* Li2TaNbO6 (R3), +3% uniaxial strain along [0001]: PBE ⟨ε_⊥⟩ -0.739 %
* CdCoO2 (P-4m2), +0.5% uniaxial strain along [110]: PBEsol ⟨ε_⊥⟩ -0.233 %
* SnSb2Te4 (I-4m2), -2% uniaxial strain along [001]: PBEsol ⟨ε_⊥⟩ 0.082 %
* anatase TiO2 (I41/amd), -1.5% uniaxial strain along [001]: PBE ⟨ε_⊥⟩ 0.444 %